Calculated properties

crystal, space group, system, theory, remark, result
niobium disilicide (NbSi2), No. 180, "Zn dissolved, element-rich limits at μi = μi(pure element) or where a vacancy formation energy reaches zero, other compounds neglected", optB86b-vdW on r2SCAN geometries, not checked against measurements, "Nb-rich equilibrium activation enthalpy of interstitial diffusion, with its most stable site as the zero of energy 3.95 eV; Si-rich equilibrium activation enthalpy of interstitial diffusion, with its most stable site as the zero of energy 3.15 eV"
MoN, Pnma, "dissolved Fe, rich limits set by the pure elements or spontaneous vacancies, ignoring other compounds", optB86b-vdW on r2SCAN geometries, "not checked against measurements; the perfect host can distort, which makes this less sure; this route is in doubt", "Mo-rich equilibrium activation enthalpy of interstitial diffusion, with its most stable site as the zero of energy 5.95 eV; N-rich equilibrium activation enthalpy of interstitial diffusion, with its most stable site as the zero of energy 7.03 eV"
tantalum(III) nitride (TaN), No. 189, "V dissolved, element-rich limits at μi = μi(pure element) or where a vacancy formation energy reaches zero, other compounds neglected", optB86b-vdW on r2SCAN geometries, not checked against measurements; may not be converged with the cell's size; this route is in doubt, "Ta-rich equilibrium activation enthalpy of interstitial diffusion, with its most stable site as the zero of energy 8.27 eV; N-rich equilibrium activation enthalpy of interstitial diffusion, with its most stable site as the zero of energy 10.95 eV"
Ta4N5 (tantalum nitride), No. 87, "Hf dissolved, element-rich limits at μi = μi(pure element) or where a vacancy formation energy reaches zero, other compounds neglected", RPBE on r2SCAN geometries, not checked against measurements, "Ta-rich equilibrium activation enthalpy of interstitial diffusion, with its most stable site as the zero of energy 6.06 eV; N-rich equilibrium activation enthalpy of interstitial diffusion, with its most stable site as the zero of energy 7.83 eV"
pentatitanium trisilicide (Ti5Si3), No. 193, "Cd dissolved, element-rich limits at μi = μi(pure element) or where a vacancy formation energy reaches zero, other compounds neglected", optB86b-vdW on r2SCAN geometries, not checked against measurements; this route is in doubt, "Ti-rich equilibrium activation enthalpy of interstitial diffusion, with its most stable site as the zero of energy 2.66 eV; Si-rich equilibrium activation enthalpy of interstitial diffusion, with its most stable site as the zero of energy 2.86 eV"
Hf, P63/mmc, dissolved Be, RPBE on r2SCAN geometries, the same calculation in r2SCAN missed its lab check, "activation energy for interstitial diffusion at equilibrium, referenced to the most stable site 1.68 eV"
titanium disilicide (TiSi2), No. 63, "Pt dissolved, element-rich limits at μi = μi(pure element) or where a vacancy formation energy reaches zero, other compounds neglected", RPBE on r2SCAN geometries, not checked against measurements, "Ti-rich equilibrium activation enthalpy of interstitial diffusion, with its most stable site as the zero of energy 5.25 eV; Si-rich equilibrium activation enthalpy of interstitial diffusion, with its most stable site as the zero of energy 4.56 eV"
Zr, P63/mmc, dissolved Fe, RPBE on r2SCAN geometries, the same calculation in r2SCAN missed its lab check, "activation energy for interstitial diffusion at equilibrium, referenced to the most stable site 0.43 eV"
Ti2N, P42/mnm, "dissolved Fe, rich limits set by the pure elements or spontaneous vacancies, ignoring other compounds", r²SCAN, not checked against measurements, "Ti-rich equilibrium activation enthalpy of interstitial diffusion, with its most stable site as the zero of energy 1.76 eV; N-rich equilibrium activation enthalpy of interstitial diffusion, with its most stable site as the zero of energy 3.96 eV"
zirconium(IV) carbide (ZrC), No. 225, "Ge dissolved, element-rich limits at μi = μi(pure element) or where a vacancy formation energy reaches zero, other compounds neglected", r²SCAN, not checked against measurements, "Zr-rich equilibrium activation enthalpy of interstitial diffusion, with its most stable site as the zero of energy 6.94 eV; C-rich equilibrium activation enthalpy of interstitial diffusion, with its most stable site as the zero of energy 5.79 eV"
hafnium(IV) carbide (HfC), No. 225, "Mn dissolved, element-rich limits at μi = μi(pure element) or where a vacancy formation energy reaches zero, other compounds neglected", RPBE on r2SCAN geometries, not checked against measurements, "Hf-rich equilibrium activation enthalpy of interstitial diffusion, with its most stable site as the zero of energy 4.78 eV; C-rich equilibrium activation enthalpy of interstitial diffusion, with its most stable site as the zero of energy 5.90 eV"
Nb4N3 (niobium nitride), No. 139, "Au dissolved, element-rich limits at μi = μi(pure element) or where a vacancy formation energy reaches zero, other compounds neglected", r²SCAN, not checked against measurements, "Nb-rich equilibrium activation enthalpy of interstitial diffusion, with its most stable site as the zero of energy 5.15 eV; N-rich equilibrium activation enthalpy of interstitial diffusion, with its most stable site as the zero of energy 6.78 eV"
dipalladium silicide (Pd2Si), No. 189, "Be dissolved, element-rich limits at μi = μi(pure element) or where a vacancy formation energy reaches zero, other compounds neglected", r²SCAN, not checked against measurements, "Pd-rich equilibrium activation enthalpy of interstitial diffusion, with its most stable site as the zero of energy 2.89 eV; Si-rich equilibrium activation enthalpy of interstitial diffusion, with its most stable site as the zero of energy 1.67 eV"
zirconium boride (ZrB2), No. 191, "Na dissolved, element-rich limits at μi = μi(pure element) or where a vacancy formation energy reaches zero, other compounds neglected", PBEsol on r2SCAN geometries, not checked against measurements; may not be converged with the cell's size; this route is in doubt, "Zr-rich equilibrium activation enthalpy of interstitial diffusion, with its most stable site as the zero of energy 7.70 eV; B-rich equilibrium activation enthalpy of interstitial diffusion, with its most stable site as the zero of energy 10.95 eV"
IrO2, P42/mnm, "dissolved V, rich limits set by the pure elements or spontaneous vacancies, ignoring other compounds", optB86b-vdW on r2SCAN geometries, not checked against measurements, "Ir-rich equilibrium activation enthalpy of interstitial diffusion, with its most stable site as the zero of energy 4.71 eV; O-rich equilibrium activation enthalpy of interstitial diffusion, with its most stable site as the zero of energy 7.55 eV"
tungsten mononitride (WN), No. 221, "Be dissolved, element-rich limits at μi = μi(pure element) or where a vacancy formation energy reaches zero, other compounds neglected", PBEsol on r2SCAN geometries, not checked against measurements, "W-rich equilibrium activation enthalpy of interstitial diffusion, with its most stable site as the zero of energy 6.00 eV; N-rich equilibrium activation enthalpy of interstitial diffusion, with its most stable site as the zero of energy 6.00 eV"
ZrSi2, Cmcm, "dissolved Mg, rich limits set by the pure elements or spontaneous vacancies, ignoring other compounds", PBEsol on r2SCAN geometries, not checked against measurements, "Zr-rich equilibrium activation enthalpy of interstitial diffusion, with its most stable site as the zero of energy 4.94 eV; Si-rich equilibrium activation enthalpy of interstitial diffusion, with its most stable site as the zero of energy 3.94 eV"
rhodium monosilicide (RhSi), No. 62, "W dissolved, element-rich limits at μi = μi(pure element) or where a vacancy formation energy reaches zero, other compounds neglected", PBEsol on r2SCAN geometries, not checked against measurements, "Rh-rich equilibrium activation enthalpy of interstitial diffusion, with its most stable site as the zero of energy 3.62 eV; Si-rich equilibrium activation enthalpy of interstitial diffusion, with its most stable site as the zero of energy 5.06 eV"
tungsten silicide (WSi2), No. 139, "Ge dissolved, element-rich limits at μi = μi(pure element) or where a vacancy formation energy reaches zero, other compounds neglected", r²SCAN, not checked against measurements; may not be converged with the cell's size; this route is in doubt, "W-rich equilibrium activation enthalpy of interstitial diffusion, with its most stable site as the zero of energy 9.21 eV; Si-rich equilibrium activation enthalpy of interstitial diffusion, with its most stable site as the zero of energy 8.74 eV"
nickel disilicide (NiSi2), No. 225, "Co dissolved, element-rich limits at μi = μi(pure element) or where a vacancy formation energy reaches zero, other compounds neglected", RPBE on r2SCAN geometries, not checked against measurements, "Ni-rich equilibrium activation enthalpy of interstitial diffusion, with its most stable site as the zero of energy 3.33 eV; Si-rich equilibrium activation enthalpy of interstitial diffusion, with its most stable site as the zero of energy 4.27 eV"
molybdenum hemicarbide (Mo2C), No. 60, "V dissolved, element-rich limits at μi = μi(pure element) or where a vacancy formation energy reaches zero, other compounds neglected", optB86b-vdW on r2SCAN geometries, not checked against measurements, "Mo-rich equilibrium activation enthalpy of interstitial diffusion, with its most stable site as the zero of energy 5.50 eV; C-rich equilibrium activation enthalpy of interstitial diffusion, with its most stable site as the zero of energy 5.78 eV"
trinickel silicide (Ni3Si), No. 221, "Zn dissolved, element-rich limits at μi = μi(pure element) or where a vacancy formation energy reaches zero, other compounds neglected", PBEsol on r2SCAN geometries, not checked against measurements, "Ni-rich equilibrium activation enthalpy of interstitial diffusion, with its most stable site as the zero of energy 5.14 eV; Si-rich equilibrium activation enthalpy of interstitial diffusion, with its most stable site as the zero of energy 4.92 eV"
WC, P-6m2, "dissolved V, rich limits set by the pure elements or spontaneous vacancies, ignoring other compounds", r²SCAN, not checked against measurements, "W-rich equilibrium activation enthalpy of interstitial diffusion, with its most stable site as the zero of energy 10.74 eV; C-rich equilibrium activation enthalpy of interstitial diffusion, with its most stable site as the zero of energy 11.21 eV"
hafnium diboride (HfB2), No. 191, "V dissolved, element-rich limits at μi = μi(pure element) or where a vacancy formation energy reaches zero, other compounds neglected", RPBE on r2SCAN geometries, not checked against measurements; may not be converged with the cell's size; this route is in doubt, "Hf-rich equilibrium activation enthalpy of interstitial diffusion, with its most stable site as the zero of energy 10.50 eV; B-rich equilibrium activation enthalpy of interstitial diffusion, with its most stable site as the zero of energy 13.44 eV"